Simulation summary

formula & space group & system & method & remark & result \\
\hline
BaLaZn2Si2 & P-3m1 & +1% biaxial strain in the (0001) plane & r2SCAN+D3(BJ)-ATM+SOC & - & cell volume per atom 24.6 Å³/atom \\
FeB & P-6m2 & - & r2SCAN & without LO-TO splitting & ω$_{max}$(Γ) 634 cm^-1 \\
ordered Hf$_{0.25}$Ti$_{0.75}$C & Cmmm & - & r2SCAN & - & λ 0.215; electronic mean free path at T = 300 K 20.29 nm \\
Ge5C & P-6m2 & - & r2SCAN+SOC & - & average DOS within approximately ±0.4 eV of the Fermi level 0.116 states/eV per atom \\
Na2ZrO3 & C2/c & on the lattice of Na2TiO3 & HSE06 & - & computed E$_{g}$ 5.59 eV \\
ordered Cs$_{2}$Si$_{0.5}$Ge$_{0.5}$S$_{3}$ & Cm & under 2 GPa pressure & HSE06 & - & cell volume per atom 31.4 Å³/atom \\
NaBi2TaO6 & R3 & - & AM05 & - & formation energy per atom -1.99 eV per atom \\
hafnium titanium carbide HfTi$_{2}$C$_{3}$ & P3m1 & - & MACE-MPA-0 (machine-learned potential) & - & formation energy per atom -0.24 eV per atom \\
AsAu$_{2}$PSe$_{8}$ & P1 & - & LDA & - & electron effective mass 0.50 m_0 \\
scandium aluminum nitride Sc$_{3}$AlN & Cmmm & - & MACE-MPA-0 (machine-learned potential) & without LO-TO splitting & ω$_{max}$(Γ) 442 cm^-1 \\
ordered CdS$_{0.25}$Se$_{0.25}$Te$_{0.5}$ & I$\bar{4}$2m & - & PET-MAD-S 1.6 (machine-learned potential) & - & c$_{44}$ 19.03 GPa; Poisson's ratio (Voigt–Reuss–Hill average) 0.361; polycrystalline longitudinal sound velocity 3.370 km/s; polycrystalline transverse sound velocity 1.569 km/s; Θ$_{D}$ (elastic) 167.5 K \\
Rh-Pd compound RhPd$_{5}$ & P4/mmm & under biaxial strain of -3% in the (100) plane & PBEsol & - & cell volume per atom 14.1 Å³/atom \\
copper aluminum boride Cu$_{6}$Al$_{2}$B & Fm$\bar{3}$m & - & TM & doubtful: it includes the strain energy of another functional's geometry & formation energy per atom 0.05 eV per atom \\
AlNaPoTe & Ima2 & - & r2SCAN+D3(BJ)-ATM & - & static dielectric constant κ 16.6 \\
Li3Zn & P4/mmm & - & HSE06 & doubtful: it relaxed to a cell whose proportions differ from the given one's by over 8% & computed E$_{g}$ 0.00 eV \\
Cd$_{3}$Se$_{2}$Sn$_{2}$Te$_{3}$ & R3m & - & HISS & - & computed E$_{g}$ 0.00 eV \\
zinc molybdenum oxide Zn$_{3}$MoO$_{6}$ & R3 & +2% biaxial strain parallel to (0001), zero out-of-plane strain & r2SCAN & - & static dielectric constant κ 24.2 \\
SSe$_{5}$Zr$_{3}$ & P3m1 & under biaxial strain of +2% in the (0001) plane & HSE06+D3(BJ) & without LO-TO splitting & ω$_{max}$(Γ) 318 cm^-1 \\
AsCaMgN$_{3}$ & P2$_{1}$ & - & PBEsol & - & formation energy per atom -0.65 eV per atom \\
Cu2FeBr4 & I-42m & - & HSE06 & - & total magnetic moment per atom 0.00 Bohr magnetons per atom \\
perovskite AlCTi$_{3}$ & - & [110] axis strained by +2.25%, remaining dimensions unchanged & r2SCAN & - & wavenumber of the lowest-lying optical phonon at the Brillouin zone centre (negative if imaginary) 209.4 cm^-1 \\
ordered In$_{0.25}$Ga$_{0.5}$Al$_{0.25}$P & P3m1 & - & HSE06 & without LO-TO splitting & ω$_{max}$(Γ) 452 cm^-1 \\
ordered In$_{0.25}$Al$_{0.75}$P$_{0.5}$Sb$_{0.5}$ & R3m & - & PET-OMat-S (machine-learned potential) & - & c$_{44}$ 27.14 GPa; Poisson's ratio (Voigt–Reuss–Hill average) 0.267; empirically estimated Vickers hardness 4.670 GPa; polycrystalline longitudinal sound velocity 4.997 km/s; polycrystalline transverse sound velocity 2.818 km/s; Θ$_{D}$ (elastic) 312.2 K \\
GeINaO$_{6}$ & P312 & under biaxial strain of -1% in the (0001) plane & sX-LDA & - & computed smallest direct gap 5.746 eV; strain energy 3.059 meV atom⁻¹; average in-plane stress (σ$_{xx}$ + σ$_{yy}$)/2 (tensile > 0) -4.054 GPa \\